Calculations on the (11$\bar{2}$0) facet of hexagonal LaZnSi in P$\bar{6}$m2 (10.4 Å film) with DFT-HSE06 (remark: doubtful: it includes the strain energy of another functional's geometry) yield a surface energy σ of 1.34 J m-2.

Calculations on the (110) facet of L10 VRh (15.3 Å film) with DFT-HSE06 yield a computed E$_{gap}$ of 0.00 eV.

Calculations on a neutral carbon monovacancy (V$_{\mathrm{C}}$) in trigonal Si$_{3}$C in P$\bar{3}$m1 (32-atom cell) with DFT-r2SCAN yield an average outward breathing displacement of the defect's nearest neighbours of -0.272 angstrom and a maximum host-atom displacement of 1.403 angstrom.

Calculations on orthorhombic CaLa$_{2}$Ag$_{5}$Au in Amm2 with PET-OMat-S (machine-learned potential) yield an aggregate shear-wave velocity V$_{S}$ of 1.306 km s⁻¹ and an elastic-constant Debye temperature T$_{D}$ of 150.4 K.

Calculations on aluminum at the zinc position (Al$_{\mathrm{Zn}}$) in hexagonal Nb$_{2}$CuZn$_{3}$ in P6$_{3}$/mmc (1 in 18) with HSE03 yield a DOS within ~0.4 eV of E$_{F}$ of 0.682 states/eV per atom.

Calculations on the (110) facet of tetragonal Sr$_{3}$PbTe$_{4}$ in P4/mmm (16.4 Å film) with vdW-DF2 yield an E$_{vac}$ − E$_{CBM}$ of 3.48 eV.

Calculations on a two-dimensional (2D) nanosheet of orthorhombic ZrSnS$_{4}$ in Pmn2$_{1}$ (1 layer) with DFT (LDA) (remark: doubtful: it includes the strain energy of another functional's geometry) yield a ΔE$_{f}$ of -0.99 eV/atom.

Calculations on a neutral fluorine monovacancy (V$_{\mathrm{F}}$) in rhombohedral YCuF$_{6}$ in R$\bar{3}$ (32-atom cell) with MGGAC yield a M$_{tot}$ per cell of 7 Bohr magnetons and a highest spin magnetic moment among all atomic sites of 1.263 Bohr magnetons.

With DFT (LDA), we obtain for a slab cut parallel to the (0001) plane of Co$_{3}$Zn$_{2}$Ge$_{2}$ (about 13 Å thick (on the ordered crystal's own axes), with Hg for the outermost Zn) a WF of 4.78 eV.

Calculations on a neutral Ge vacancy (site 3 of 3) in ScGe3 in Cmcm (32-atom cell, Sc-rich) with PET-OMat-S (machine-learned potential) yield a defect formation enthalpy ΔH$_{f}$ of 0.44 eV.

With rVV10, we obtain for arsenic at the tellurium position (As$_{\mathrm{Te}}$) (site 2 of 2) in monoclinic ordered MoS$_{0.5}$SeTe$_{0.5}$ in Cm (1 in 4) a substitution energy of 0.62 eV.

With r2SCAN+rVV10, we obtain for a neutral H interstitial in CoCN2 in P63/mmc (32-atom cell) a DOS within ~0.4 eV of E$_{F}$ of 0.180 states/eV per atom, an electron spin polarization in an energy window around E$_{F}$ of -52.50 %, a M$_{tot}$ per cell of 8.994 Bohr magnetons and a highest spin magnetic moment among all atomic sites of 2.243 Bohr magnetons.

Calculations on monoclinic Mn$_{2}$Sn$_{3}$O$_{8}$ in C2/m with rigid-ion Morse (force field) yield an average volume per atom of 13.1 Å^3/atom.

With HSEsol, we obtain for a (100)-oriented Zn₃SSeTe surface in Imm2, orthorhombic (4.0-Å-thick slab) a computed E$_{gap}$ of 2.79 eV.

Calculations on the (11$\bar{2}$0) facet of trigonal Rh$_{3}$NiAl$_{6}$ in P3m1 (4.1 Å film) with DFT-HSE06 yield a computed E$_{gap}$ of 0.00 eV.

Calculations on rhombohedral Ti$_{2}$SiN in R$\bar{3}$m with DFT-r2SCAN yield a DOS within ~0.4 eV of E$_{F}$ of 0.696 states/eV per atom.

With HISS, we obtain for the (110) facet of half-Heusler TiNiSb (10.4 Å film) a DOS within ~0.2 eV of E$_{F}$ of 0.323 states/eV per atom.

With r2SCAN+rVV10, we obtain for the (010) facet of monoclinic Ba$_{2}$BiNbO$_{6}$ in C2/m (9.0 Å film) a VBM depth below vacuum of 4.35 eV.

With MACE-MPA-0 (machine-learned potential), we obtain for hexagonal CoNiCu$_{2}$ in P$\bar{6}$m2 a frequency of the lowest Γ-point optical mode (negative values denote imaginary frequencies) of 77.81 cm^-1.

With DFT-PBEsol, we obtain for a neutral carbon interstitial (C$_{\mathrm{i}}$) in tetragonal ordered Hf$_{0.2}$Zr$_{0.8}$C in I4/mmm (50-atom cell) a maximum host-atom displacement of 0.349 angstrom.

Calculations on the (110) facet of cubic Rh$_{2}$CuAl in Fm$\bar{3}$m (8.3 Å film) with rev-vdW-DF2 yield a WF of 5.16 eV.

With BEEF-vdW, we obtain for C substituting for O in Zr4O in Pm-3m (1 in 7) (remark: doubtful: it includes the strain energy of another functional's geometry) a substitution energy of 3.69 eV.

Calculations on RhNiSi3Ge in Pm with DFT-r2SCAN yield an average volume per atom of 14.5 Å^3/atom.

With DFT-HSE06, we obtain for the (100) facet of tetragonal Ir$_{8}$Co in I4/mmm (4.0 Å film) a magnetization M of 0.27 μ_B/atom.